Computed values

PBEsol ΔSCF on r²SCAN+rVV10 geometries run on clean wurtzite ZnO(10-10), C atom (in C3H9Si; bonded to 3 H and Si; C-Si 1.86 Å; one of 2 alike) of reacted SiMe3Cl (split into C3H9Si (on O) and Cl (on Zn)), surface coverage 0.75 nm⁻² (remark: not checked against measurements; other products may be lower) finished: C 1s BE shift referenced to C attached to 3 H and one Si in chlorotrimethylsilane vapor = -1.09 eV
transition-state theory with Eckart tunneling on ωB97M-V//ωB97X-D3(BJ) run on the gas-phase oxidative addition Rh(CH2CHCH2)(CO) + N2H4 → Rh(CH2CHCH2)(NH2)2(CO) (remark: this method missed its lab check on rates; spin-contaminated; may be far slower at low pressure) finished: log10 of the high-pressure-limit rate constant (cm³ molecule⁻¹ s⁻¹) at 100 °C = -25.5, log10 of the high-pressure-limit rate constant (cm³ molecule⁻¹ s⁻¹) at 200 °C = -23.2, log10 of the high-pressure-limit rate constant (cm³ molecule⁻¹ s⁻¹) at 300 °C = -21.6, log10 of the high-pressure-limit rate constant (cm³ molecule⁻¹ s⁻¹) at 400 °C = -20.5
ωB97M-V/SMD//B3LYP-D4 run on conversion of S(O)2(OH)(OOH) and Ge(OH)2(GeH3)2 to H2SO4 and Ge(OH)2(GeH3)(OGeH3) in an aqueous medium, 1 mol dm⁻³ in pure water, undissociated forms, no explicit solvent (remark: checked against only a few measurements) finished: Gibbs free energy of reaction at 25 °C = -400.3 kJ/mol, electronic reaction energy ΔE = -402.6 kJ/mol
ωB97M-V//ωB97X-D3(BJ) run on gas-phase bond fission of SeCl(NiPr2) yielding Se(NiPr2) + Cl (remark: not checked against measurements) finished: energy required to break the bond at T = 0 K = 2.51 eV
DFT (r2SCAN) run on OsSi in Pm-3m, #221, freestanding 0.42 nm thick membrane with (110) surface orientation, made, number of atomic layers: 2, T: 300 K, transport axis: [001] (remark: not checked against measurements) finished: ballistic conductance per width G/W at -0.2 eV relative to the Fermi level = 6.06 G₀/nm, ballistic conductance per width G/W at -0.1 eV relative to the Fermi level = 5.83 G₀/nm, ballistic conductance per width G/W at +0.1 eV relative to the Fermi level = 6.15 G₀/nm, ballistic conductance per width G/W at +0.2 eV relative to the Fermi level = 6.21 G₀/nm
RPBE//r²SCAN+rVV10 run on amorphous SiO2 with 4.1 OH per nm², etch step (*O)3SiF + CF2(g) → (*O)2SiF-CF2-*O (CF2 inserting into the Si-O back bond), at a site with one Si that starts bonded to F at 1.58, O at 1.60, O at 1.61 and O at 1.63 Å, whose 1.60 Å bond breaks, 1.45 nm² cell (remark: r2SCAN+rVV10 missed its lab check on barriers; one patch of a glass that a learned potential made; one site of one small amorphous model; the reference surface relaxed to a lower form; the surface is metastable, as it has a lower form) finished: activation energy from the adsorbed state = 0.70 eV, transition-state energy relative to the separated reactants = 0.91 eV, ΔE‡_rev = 0.88 eV, overall activation energy (maximum energy increase from any state to any subsequent state) = 0.91 eV
RPBE on rescaled r²SCAN geometries run on Ta in Im-3m, #229, Br interstitial (Br_i), in equilibrium with HBr and H2 at 1 bar each, compound phases excluded (remark: not checked against measurements) finished: base-10 logarithm of the solid solubility of bromine at 100 °C in atoms per matrix atom = -69.4, base-10 logarithm of the solid solubility of bromine at 400 °C in atoms per matrix atom = -40.8, base-10 logarithm of the solid solubility of bromine at 800 °C in atoms per matrix atom = -27.4
HSE06 on r²SCAN geometries run on In-Ga-O in the amorphous phase (In:Ga at. ratio 1:5), O atom (bonded to 3 Ga; 3.84 Å from the defect) at an O vacancy holding one H (charge +1; as H on metal; the missing O was bonded to 1 In and 2 Ga; nearest metals Ga at 1.7 Å, In at 2.1 Å, Ga at 2.3 Å, Ga at 3.2 Å and Ga at 3.4 Å) (remark: such values missed their lab check; a learned potential made the glass) finished: nuclear quadrupole coupling constant C_Q of ¹⁷O = 6.92 MHz
DD-r²SCAN run on diamond (C), complex of S on a lattice site and a H interstitial (S_C–H_i), ground-state configuration in each charge state finished: V_rel (q = 0) = 10.4 Å^3, lowest (most negative or least positive) strain derivative of the formation energy among defect orientations, (001) biaxial tension, q = 0 = -640 meV/%, maximum dE_f/dε over defect orientations for biaxial tensile strain in the (001) plane, charge state 0 = -499 meV/%, rate of change of the formation energy with uniaxial-stress tensile strain along [110], q = 0, lowest value over orientations = -477 meV/%, maximum ∂E_form/∂ε over orientations, uniaxial tension along [110] with lateral relaxation, charge state 0 = -157 meV/%
PBEsol + non-self-consistent spin-orbit coupling on rescaled r²SCAN geometries run on Al3Zr in I4/mmm, #139, freestanding 0.44 nm thick membrane with (101) surface orientation, made, D023, 9 atomic planes, Al on top and bottom, termination cut 0.49 Å over the next Al layer, 300 K, j ∥ [1-1-1] (remark: not checked against measurements; the relaxation wasn't fully converged; functionals differ widely on its moments) finished: ballistic conductance per width G/W at -0.2 eV relative to the Fermi level = 2.76 G₀/nm, ballistic conductance per width G/W at -0.1 eV relative to the Fermi level = 3.08 G₀/nm, ballistic conductance per width G/W at +0.1 eV relative to the Fermi level = 2.72 G₀/nm, ballistic conductance per width G/W at +0.2 eV relative to the Fermi level = 2.90 G₀/nm
rev-vdW-DF2 run on (CH3)2NNH2 adsorbed on Rh(111) already carrying 3.0 PF3 adsorbates per square nanometre, cell cross-section 1.01 nm^2 finished: nearest-neighbour N_ads–Rh_surf distance = 2.15 Å, intra-adsorbate C–N bond length = 1.48 Å, adsorbate N–N bond length = 1.49 Å
RPBE-D3//r²SCAN+rVV10 run on Ru(EtCp)2 adsorbed on bare β-Ga2O3(010), coverage 0.73 per nm², intact (remark: not checked against measurements; the surface is metastable, as it has a lower form) finished: electronic adsorption energy ΔE_ads, exothermic negative = -1.20 eV
r²SCAN+rVV10//rev-vdW-DF2 run on the reaction HfH(NH)F* → HfH(NH)* + F* on Hf/N-terminated HfN(100) (remark: this method puts whole depositions too far uphill) finished: reaction energy with each species adsorbed separately = 0.33 eV
harmonic transition-state theory on RPBE//rev-vdW-DF2 run on the reaction MoO2(acac)2* → MoO(acac)2* + O* on Mo(110) precovered with 9.1 NH per nm², 1.75 nm² cell, acac: acetylacetonate (remark: the layer rearranges into a higher form than its reference, and a lower one may exist; the layer has a lower arrangement that the search missed; the barrier may be too high, as the path starts above the reactants' lowest state; may be too fast, as any rise to the separated fragments isn't counted) finished: log10 of the forward rate coefficient in s⁻¹ at 200 °C = -11.7, log10 of the forward rate coefficient in s⁻¹ at 300 °C = -7.3, log10 of the forward rate coefficient in s⁻¹ at 400 °C = -4.2
r²SCAN+rVV10//rev-vdW-DF2 run on bond scission of adsorbed CH2CHCCCHCHC that gives CHCHCCCHCHC* and H* on iridium (100) (remark: the same calculation in rev-vdW-DF2 missed its lab check) finished: activation barrier relative to the adsorbed reactant = 0.27 eV
HSE06 ΔSCF on r²SCAN+rVV10 geometries run on hydroxylated monoclinic ZrO2(-111) surface (4.5 bridging OH/nm²), Mg atom (bonded to 5 C, and to 2 O of the surface) of intact adsorbed MgCp2, surface coverage 0.75 nm⁻² (remark: its lab check passed, but had no case like this; partly dissociated, with a bond stretched by over 18%; its calibration, in a metal, may not carry over; a bond of the surface opens) finished: Mg 2p3/2 core ionization energy (relative to the vacuum level of the surface with no adsorbate, calibrated using one experimental peak) = 54.91 eV
DFT (r2SCAN) run on Nb in Im-3m, #229, Pd impurity (remark: this method missed its lab check) finished: equilibrium interstitial diffusion activation energy Q, measured from its lowest-energy site = 3.44 eV
rev-vdW-DF2 run on Ta on one Ti site 2.2 Å below the TiN(100) surface (remark: this method missed its lab check on pure metals; reference state: run without spin, though it may be magnetic) finished: E_segr from a like site at 4.2 Å depth to this site (negative if exothermic) = 0.08 eV
PBEsol ΔSCF on r²SCAN+rVV10 geometries run on clean Pd(111), C atom (bonded to H and 2 O) of intact adsorbed HCOOH, surface coverage 0.95 nm⁻² (remark: not checked against measurements) finished: vacuum-referenced C 1s BE shift (WF of the adsorbate-free surface added) from C coordinated to H and 2 O in HCOOH vapor = -2.78 eV
ωB97M-V//r²SCAN+rVV10 run on chlorinated monoclinic HfO2(-111), with 9.2 Cl per nm², reaction Hf* + 4 Cl* + CNCH3(g) → Hf vacancy + HfCl4(CNCH3)(g) at a top Hf atom (originally bonded to 4 O and 3 Cl), 1.31 nm² cell (remark: not checked against measurements; includes the strain of a crowded layer; may include a rearrangement of the surface) finished: overall reaction energy per atom removed = 0.98 eV
rev-vdW-DF2 run on the reaction BH3* + Cl* → BH2* + HCl* on Ru(0001) precovered with 5.9 Cl per nm², 1.02 nm² cell (remark: this method missed its lab check on clean surfaces' barriers) finished: activation energy relative to the separately adsorbed reactants = 1.72 eV, activation energy of the reverse reaction from the separately adsorbed products = 1.00 eV
harmonic transition-state theory on optB88-vdW//rev-vdW-DF2 run on reaction Ru(C6H6)(chd)* → Ru(cyclo[CH2CHCHCHCHCH])(C6H6)* + H* on Al-terminated RuAl(100) precovered with 1.9 CH3CH(CH2)CH3 per nm², 1.61 nm² cell, chd: 1,3-cyclohexadiene (remark: the same calculation in rev-vdW-DF2 missed its lab check on clean surfaces' barriers; may be too fast, as any rise to the separated fragments isn't counted) finished: log10 of the forward rate coefficient in s⁻¹ at 200 °C = 2.0, log10 of the forward rate coefficient in s⁻¹ at 300 °C = 3.9, log10 of the forward rate coefficient in s⁻¹ at 400 °C = 5.3, common logarithm of the reaction probability per surface collision from the gas phase at 300 °C, layer blocking not included = -5.7
DFT (r2SCAN) run on TaSi2 in P6222, B migration by the interstitial mechanism, at the highest saddle for diffusion in three dimensions, B next to 1 Si and 1 Ta finished: Bader charge on B = -1.42 e, QTAIM atomic basin volume of B = 10.8 Å^3
TASK run on N on O's site near the interface of amorphous HfO2 on amorphous In3GaZn2O8, 0.5 Å into the amorphous HfO2 from interface 1, at a site bonded to 2 Hf + 1 In + 1 Zn (remark: one site in one model; a metastable level in HSE06; not converged with the cell's size; the same calculation in HSE06 missed its lab check) finished: trap energy ET − EV for the +2/-1 transition, with respect to the a-In3GaZn2O8 valence band = 0.40 eV
r²SCAN ΔSCF on r²SCAN+rVV10 geometries run on bare InAs(110), Ti atom (in Cl3Ti; bonded to 3 Cl, and to As of the surface) of the adsorbed product of the step TiCl4 → TiCl3* + Cl*, coverage 0.64 per nm² (remark: not checked against measurements; the product may have lower forms; less sure for a transition metal in a compound) finished: initial-state part of BE(Ti 2p3/2) − BE(2p3/2 of Ti bonded to 4 Cl in TiCl4 gas) = -0.68 eV
ωB97X-D3(BJ) run on the gas-phase reaction Ru(C2H5)Cp(CO)2 + SiH3OH → Ru(OSiH3)Cp(CO)2 + C2H6, second reactant: a molecular model of a lone silanol, in its smallest model; surface modeled: silica finished: S(TS) − ΣS(isolated starting reactants) at 298 K and 1 bar for step 1 of 2 on the singlet path = -167.8 J/(mol K), vibrational zero-point term in H(TS) − H(separated reactants) for elementary step 1 of 2 along the singlet route = -7.0 kJ/mol
r²SCAN+rVV10 run on free-standing (001) slab of polar orthorhombic (Pca21) Hf0.5Zr0.5O2 with 6 cation layers, polar axis c, Hf and Zr in alternate planes, 1×2 cell, with 2 × (OH⁻ added on the positive face and H⁺ added on the negative face), doped with 1 N for O and 1 F for O per 53 Å² cell, dopants in the middle layers (remark: not checked against measurements; sensitive to the arrangement of H; its sign can depend on which middle layer the dopants took) finished: change in the vacuum level difference across the slab relative to the undoped slab (positively polarised face minus negatively polarised face) = -0.25 eV
G0W0 from r²SCAN + r²SCAN relaxation energies run on tetragonal BaTiO3 in P4mm, Pd on Ba's site (remark: the perfect host is probably unstable at 0 K; less sure for a partly filled d or f shell; a charge may not be stable; the host's gap is unsure; a doubtful quasiparticle; not converged with the cell's size; not checked against measurements) finished: charge-state transition level (-/2-) referenced to the VBM = 3.28 eV
r²SCAN+rVV10 run on β-Si3N4(0001) (NH2: 6.0/nm², NH: 6.0/nm²), reaction N-H* + Cu(hfac)(vtms) → N-Cu(vtms)* + Hhfac (first ligand exchange; vtms = vinyltrimethylsilane), slab area 1.50 nm² per cell (remark: the saddle may be that of another motion) finished: zero-point vibrational energy (ZPVE) correction to the barrier from the adsorbed state = -0.03 eV, ΔE_ZPE of the TS, referenced to infinitely separated reactants = -0.04 eV
DFT (r2SCAN) run on Ru2Al3 in I4/mmm, #139, Br interstitial (Br_i), ground-state configuration, 2 Al and 4 Ru around Br, matrix Al forced out of lattice positions, Br supplied by HBr with loss of H2 (remark: not checked against measurements; the small cell strains the interstitial, raising its energy) finished: dissolution energy neglecting zero-point vibrations = 6.81 eV, ZPE-corrected solution energy = 6.83 eV
DFT (r2SCAN) run on Ga-Zn-O in the amorphous phase (Ga:Zn at. ratio 1:2), O atom (bonded to 1 Ga and 2 Zn; 3.89 Å from the defect) at an O vacancy holding two H (charge +2; as one H on metal and a hydroxyl; the missing O was bonded to 1 Ga and 3 Zn; nearest metals Ga at 1.7 Å, Zn at 2.1 Å, Zn at 2.3 Å, Zn at 2.9 Å and Ga at 3.4 Å) (remark: not checked against measurements; a learned potential made the glass; without the cell's charged background, about 0.2 eV higher per unit of positive charge; with the core hole its sign may differ) finished: initial-state O 1s binding energy relative to the average for oxygen in the defect-free film = -0.08 eV, initial-state contribution to the O 1s binding energy shift, referenced to the same atom with no defect present = 0.00 eV
r²SCAN+rVV10 run on zinc blende GaN co-doped with 16.7% Zn and 16.7% Ge on the cation sites, zero pressure, one Ga32Zn8Ge8N48 SQS finished: N effective coordination number = 3.9, mean bond distance of N to its bonded neighbours = 1.937 Å